Mo1 S5 Te1 W2 [Cm], neutral S-site vacancy (site 1 of 5), 27-atom cell, from the pure elements by PET-OMat-S+D3(BJ) (machine-learned potential) -> formation enthalpy 3.34 eV
Ge1 N8 Si2 Sn3 [Pm], neutral N-site vacancy (site 8 of 8), 28-atom cell, from the pure elements by LAK (remark: doubtful: it includes the strain energy of another functional's geometry) -> formation enthalpy 1.48 eV
C15 MgCu2, neutral Cu-site vacancy, 24-atom cell, Cu-rich by SCAN (remark: doubtful: it includes the strain energy of another functional's geometry) -> formation enthalpy 1.33 eV
zircon-type LuPO4 [I41/amd], neutral Lu vacancy, 36-atom cell, from the pure elements by SevenNet-l3i5 (machine-learned potential) -> formation enthalpy 14.95 eV
bismuth oxytelluride [I4/mmm], neutral Te-on-Bi antisite defect, 25-atom cell, from the pure elements by r2SCAN -> formation enthalpy 2.11 eV
Sn2Ge5Si5 [Pm], neutral H interstitial, 24-atom cell, from the pure elements by MACE-MPA-0 (machine-learned potential) -> formation enthalpy 0.92 eV
Al3 Ga2 In1 N6 [P3m1], neutral Al-site vacancy (site 3 of 3), 36-atom cell, from the pure elements by PBEsol -> formation enthalpy 8.91 eV
As1 Ga1 In1 Sb1 [P3m1], neutral As-on-Ga antisite defect, 36-atom cell, from the pure elements by PBE -> formation enthalpy 1.31 eV
Pb3SSeTe [P3m1], neutral Pb vacancy (next to 3 S and 3 Se), 24-atom cell, from the pure elements by PBE -> formation enthalpy 2.17 eV
Li1 Na1 O6 Ta2 [R3], neutral Li-site vacancy, 40-atom cell, from the pure elements by PBEsol -> formation enthalpy 4.88 eV
HZO [C2/m], neutral O-site vacancy (next to 3 Zr), 36-atom cell, from the pure elements by MACE-MPA-0 (machine-learned potential) -> formation enthalpy 5.68 eV
1T-titanium diselenide, neutral Ti-site vacancy, 27-atom cell, Se-rich by PBE+D3(BJ) -> formation enthalpy 2.10 eV